Crystal & System & Method & Remark & Result \\
\hline
amorphous InGaZnO4 (a-InGaZnO4) & In atom (bonded to 5 O; 3.24 Å from the defect) at interstitial H (charge -1; as a hydroxyl; nearest metals Zn at 2.4 Å, In at 2.6 Å, In at 2.6 Å, Zn at 2.8 Å and In at 3.2 Å) & HSE06 on r2SCAN geometries & such values missed their lab check, which had only other elements; a learned potential made the glass; it may ionize in a larger cell; metals trap two of the electrons, and in HSE06 such forms are almost never as stable as charge +1; includes a lasting rearrangement of the glass & nuclear quadrupole interaction constant C_Q(¹¹⁵In) 94 MHz \\
amorphous InGaZnO_x (In/Ga/Zn molar ratio 4/2/3) & In atom (bonded to 5 O; 3.61 Å from the defect) at an O vacancy (charge +2; the missing O was bonded to 1 In, 1 Ga and 1 Zn; nearest metals Zn at 2.2 Å, In at 2.2 Å, Ga at 2.3 Å, Zn at 3.3 Å and In at 3.4 Å) & DFT (r2SCAN) & such values missed their lab check, which had only other elements; a learned potential made the glass & nuclear quadrupole interaction constant C_Q(¹¹⁵In) 167 MHz; quadrupolar asymmetry 0.37 \\
amorphous InGaZnO_x (In/Ga/Zn molar ratio 3/1/2) & In atom (bonded to 6 O at 2.07 to 2.55 Å), defect-free, quenched sample 1 & LAK on r2SCAN geometries & such values missed their lab check, which had only other elements; a learned potential made the glass & nuclear quadrupole interaction constant C_Q(¹¹⁵In) -336 MHz \\
amorphous InGaZnO_x (In/Ga/Zn molar ratio 4/1/1) & In atom (bonded to 5 O at 2.05 to 2.26 Å), defect-free, quenched sample 2 & r2SCAN with semicore states & such values missed their lab check, which had only other elements; a learned potential made the glass & nuclear quadrupole interaction constant C_Q(¹¹⁵In) -381 MHz \\
amorphous In2O3 (a-In2O3) & In atom (bonded to 5 O at 2.08 to 2.21 Å) (the 2nd highest in coupling of 3 such), defect-free, quenched sample 1 & LAK on r2SCAN geometries & such values missed their lab check, which had only other elements; a learned potential made the glass & nuclear quadrupole interaction constant C_Q(¹¹⁵In) 149 MHz \\
amorphous InGaZnO_x (In/Ga/Zn molar ratio 3/1/1) & In atom (bonded to 5 O; 3.94 Å from the defect) at an O vacancy holding one H (charge +1; as H on metal; the missing O was bonded to 2 In and 1 Ga; nearest metals Ga at 1.6 Å, In at 2.2 Å, In at 2.6 Å, In at 3.2 Å and In at 3.6 Å) & HSE06 on r2SCAN geometries & such values missed their lab check, which had only other elements; a learned potential made the glass & nuclear quadrupole interaction constant C_Q(¹¹⁵In) 243 MHz \\
amorphous InGaZnO_x (In/Ga/Zn molar ratio 2/1/1) & In atom (bonded to 6 O at 2.09 to 2.45 Å), defect-free, quenched sample 5 & LAK on r2SCAN geometries & such values missed their lab check, which had only other elements; a learned potential made the glass & nuclear quadrupole interaction constant C_Q(¹¹⁵In) -184 MHz \\
amorphous InGaZnO_x (In/Ga/Zn molar ratio 2/3/1) & In atom (bonded to 5 O; 3.67 Å from the defect) at an O vacancy (charge +2; the missing O was bonded to 1 In and 2 Ga; nearest metals In at 2.2 Å, Ga at 2.2 Å, Ga at 2.3 Å, In at 3.4 Å and Zn at 3.4 Å) & HSE06 on r2SCAN geometries & such values missed their lab check, which had only other elements; a learned potential made the glass & nuclear quadrupole interaction constant C_Q(¹¹⁵In) 173 MHz \\
a-InGaO (In:Ga = 1:1) & In atom (bonded to 4 O and 1 H; to 5 O without the defect; 1.94 Å from the defect) at an O vacancy holding one H (charge +1; as H on metal; the missing O was bonded to 2 In and 1 Ga; nearest metals Ga at 1.7 Å, In at 2.1 Å, In at 2.8 Å, Ga at 3.1 Å and Ga at 3.2 Å) & HSE06 on r2SCAN geometries & such values missed their lab check, which had only other elements; a learned potential made the glass & nuclear quadrupole interaction constant C_Q(¹¹⁵In) 187 MHz \\
amorphous InGaZnO_x (In/Ga/Zn molar ratio 2/2/1) & In atom (bonded to 5 O; 2.90 Å from the defect) at interstitial H (charge -1; as a hydroxyl; nearest metals In at 2.5 Å, In at 2.7 Å, Ga at 2.8 Å, In at 2.8 Å and In at 2.9 Å) & DFT (r2SCAN) & such values missed their lab check, which had only other elements; a learned potential made the glass; metals trap two of the electrons, and in HSE06 such forms are almost never as stable as charge +1 & nuclear quadrupole interaction constant C_Q(¹¹⁵In) -345 MHz; quadrupolar asymmetry 0.45 \\
amorphous InGaZnO_x (In/Ga/Zn molar ratio 2/1/2) & In atom (bonded to 6 O at 2.08 to 2.34 Å), defect-free, quenched sample 2 & LAK on r2SCAN geometries & such values missed their lab check, which had only other elements; a learned potential made the glass & nuclear quadrupole interaction constant C_Q(¹¹⁵In) 199 MHz \\
amorphous In-Ga-Zn oxide (In:Ga:Zn = 10:1:1) & In atom (with a share of the trapped electrons; neighbours O at 2.08, 2.13, 2.20 and 2.24 Å; nearest metal Zn at 2.85 Å; 2.09 Å from the defect) at an O vacancy (charge 0; the missing O was bonded to 3 In; nearest metals In at 2.0 Å, In at 2.1 Å, In at 2.3 Å, In at 2.9 Å and Zn at 3.2 Å) & LAK on r2SCAN geometries & such values missed their lab check, which had only other elements; a learned potential made the glass; it may ionize in a larger cell & nuclear quadrupole interaction constant C_Q(¹¹⁵In) -90 MHz; quadrupolar asymmetry 0.37 \\
amorphous InGaZnO_x (In/Ga/Zn molar ratio 1/1/2) & In atom (neighbours O at 2.17, 2.24, 2.27, 2.31 and 2.37 Å; H at 1.76 Å; nearest metal In at 3.33 Å; 1.76 Å from the defect) at an O vacancy holding two H (charge 0; as two H on metals; the missing O was bonded to 2 In and 2 Zn; nearest metals Zn at 1.8 Å, In at 2.2 Å, In at 2.4 Å, Zn at 3.0 Å and Ga at 3.4 Å) & DFT (r2SCAN) & such values missed their lab check, which had only other elements; a learned potential made the glass & nuclear quadrupole interaction constant C_Q(¹¹⁵In) -346 MHz; quadrupolar asymmetry 0.39 \\